According to TASK, a Si dangling bond (backed by two Si and one O) near the interface of HfO2/SiO2 on Si(001) (0.5 Å into the Si from interface 4, the lower (001) face of Si against SiO2) (remark: one site in one model; shallow levels aren't counted) has a stable charge with the Fermi level at the VBM of Si of 0.00 e and a stable charge with the Fermi level at the CBM of Si of -1 e.
According to HISS, an O dangling bond (backed by one Si) near the interface of SiO2 on Si(001) under 1.5% biaxial tension (5.4 Å into the amorphous SiO2 from interface 1) (remark: one site in one model; shallow levels aren't counted) has a stable charge with the Fermi level at the VBM of Si of 0.00 e and a stable charge with the Fermi level at the CBM of Si of -1 e.